Computed values

At the r²SCAN level, a (11-20)-oriented surface of InGa4PSb4 (R3m) (thickness t = 4.3 Å) shows a calculated smallest direct gap of 1.691 eV.

According to TASK, a (1 1 0)-oriented surface of Cs4KAu5 (P4/mmm) (thickness t = 5.9 Å) has an electron affinity of 0.46 eV.